DFT results

[B2GP-PLYP-D3(BJ)//ωB97X-D3(BJ)] gaseous OsOCl, name: chlorooxoosmium: quartet–doublet electronic energy gap (EQ − ED) = 0.46 eV
[r²SCAN-D4//ωB97X-D3(BJ)] gaseous Ir(thd)⁻, doublet, anion of: (2,2,6,6-tetramethyl-3,5-heptanedionato)iridium (remark: a ground state's spin is unsure): quartet–doublet electronic energy gap (EQ − ED) = 0.19 eV
[PBE0-D3(BJ)//ωB97X-D3(BJ)] gaseous CrBr4⁺, doublet, cation of: chromium tetrabromide (remark: a ground state's spin is unsure): quartet–doublet electronic energy gap (EQ − ED) = 0.46 eV
[r²SCAN-D4//ωB97X-D3(BJ)] gaseous Zr(NEtMe)2⁻, doublet, anion of: bis(ethylmethylamido)zirconium: quartet–doublet electronic energy gap (EQ − ED) = 0.29 eV